Calculations on Pt2NiAl3 in R3m, rhombohedral with PBEsol yield a lowest optical phonon frequency at Γ (imaginary shown as negative) of 70.12 cm-1.
Calculations on TaNbMo2P4 in Pmm2, orthorhombic with PBEsol yield a lowest optical phonon frequency at Γ (imaginary shown as negative) of 117.0 cm-1, a λ of 0.253 and an electron mean free path at 300 K of 9.571 nm.
Calculations on Cd4S3Se in P3m1, trigonal with r2SCAN yield a lowest optical phonon frequency at Γ (imaginary shown as negative) of 29.56 cm-1, an orientation-averaged phonon thermal conductivity at 300 K of 7.777 W/(m K), a κ_L (⊥ c, 300 K) of 8.323 W/(m K), a κ_L,c(300 K) of 6.686 W/(m K) and an isotopically pure lattice thermal conductivity κ_pure at 300 K, averaged over x, y and z of 8.028 W/(m K).
With MACE-MPA-0 (machine-learned potential), we obtain for AgCuAl4 in P4/mmm, tetragonal (lattice parameters set to AgCuGa4 values) a lowest optical phonon frequency at Γ (imaginary shown as negative) of 104.4 cm-1.
Calculations on MgCdZn2S4 in R3m, rhombohedral with PBEsol yield a lowest optical phonon frequency at Γ (imaginary shown as negative) of 41.18 cm-1, an orientationally averaged electronic relative permittivity ε_r,∞ of 5.641, a n_∞ (orientational average) of 2.375 and a signed birefringence (n_ε − n_ω) of -0.007.
With HISS, we obtain for TaSi in Cmcm, orthorhombic a lowest optical phonon frequency at Γ (imaginary shown as negative) of 153.4 cm-1.
Calculations on SbNS2Cl6 in Immm, orthorhombic (at p = 0.5 GPa) with HSE06+D3 yield a lowest optical phonon frequency at Γ (imaginary shown as negative) of 10.57 cm-1.
With PBEsol, we obtain for CuGa2PSe2 in I-4m2, tetragonal a lowest optical phonon frequency at Γ (imaginary shown as negative) of 61.10 cm-1, an orientation-averaged phonon thermal conductivity at 300 K of 10.76 W/(m K), a κ_L (⊥ c, 300 K) of 12.08 W/(m K) and an isotopically pure lattice thermal conductivity κ_pure at 300 K, averaged over x, y and z of 10.98 W/(m K).
With HSE06, we obtain for CuAgZnSiSTe3 in P1 (+1.6% biaxial strain in the (001) plane, other dimensions held) a lowest optical phonon frequency at Γ (imaginary shown as negative) of 49.12 cm-1.
Calculations on ZnLuGaSe2STe in P1, triclinic with HSE06 yield a lowest optical phonon frequency at Γ (imaginary shown as negative) of 45.70 cm-1.
Calculations on AgNa2BiBr6 in R3, rhombohedral (lattice parameters set to KNa2BiBr6 values) with r2SCAN yield a lowest optical phonon frequency at Γ (imaginary shown as negative) of 29.60 cm-1, an orientationally averaged electronic relative permittivity ε_r,∞ of 3.897, a n_∞ (orientational average) of 1.974 and a signed birefringence (n_ε − n_ω) of 0.034.
Calculations on 2H beta-CuCNS with PBEsol yield a lowest optical phonon frequency at Γ (imaginary shown as negative) of 29.50 cm-1, an orientationally averaged electronic relative permittivity ε_r,∞ of 5.038, a n_∞ (orientational average) of 2.245 and a signed birefringence (n_ε − n_ω) of 0.587.
With PBEsol, we obtain for cadmium metaborate (CdB2O4) in Cccm, orthorhombic ([100] axis strained by +1.6%, remaining dimensions unchanged) a lowest optical phonon frequency at Γ (imaginary shown as negative) of 40.57 cm-1, an orientationally averaged electronic relative permittivity ε_r,∞ of 3.546 and a n_∞ (orientational average) of 1.883.
With PBEsol, we obtain for Cd3ZnSTe3 in R3m, rhombohedral (ε_biax = +3% in the (11-20) plane, all other strains zero) a lowest optical phonon frequency at Γ (imaginary shown as negative) of 26.98 cm-1.
Calculations on Cu3Co in R-3m, rhombohedral with EAM (force field) yield a lowest optical phonon frequency at Γ (imaginary shown as negative) of -40.98 cm-1.
Calculations on CuAl2AsS2 in I-4m2, tetragonal with PBEsol yield a lowest optical phonon frequency at Γ (imaginary shown as negative) of 74.05 cm-1.
Calculations on Nb2Pd in Fmmm with r2SCAN yield a lowest optical phonon frequency at Γ (imaginary shown as negative) of 84.35 cm-1.
Calculations on Li2ClBr in R-3m, rhombohedral with PBEsol yield a lowest optical phonon frequency at Γ (imaginary shown as negative) of 92.52 cm-1, an orientationally averaged electronic relative permittivity ε_r,∞ of 3.337, a n_∞ (orientational average) of 1.827 and a signed birefringence (n_ε − n_ω) of -0.010.
Calculations on Hf2VW in Fm-3m, cubic with PET-OMat-S (machine-learned potential) yield a lowest optical phonon frequency at Γ (imaginary shown as negative) of 79.70 cm-1.
Calculations on IrSnTe in P2_1/c, monoclinic ((001) in-plane biaxial strain of -4.5%) with PBEsol yield a lowest optical phonon frequency at Γ (imaginary shown as negative) of 67.04 cm-1.
Calculations on In3Ga4P6As in R3m, rhombohedral ((0001) in-plane biaxial strain of +3%) with PBEsol yield a lowest optical phonon frequency at Γ (imaginary shown as negative) of 34.75 cm-1.
Calculations on SrNi2Si2N in I4/mmm, tetragonal with HSE06 yield a lowest optical phonon frequency at Γ (imaginary shown as negative) of 138.2 cm-1.
With r2SCAN, we obtain for hafnium nitride (HfN) in P-62m, hexagonal a lowest optical phonon frequency at Γ (imaginary shown as negative) of 100.4 cm-1.
Calculations on AcAgOS in P4/nmm (on the lattice of AcAgOSe) with PBEsol yield a lowest optical phonon frequency at Γ (imaginary shown as negative) of 27.21 cm-1.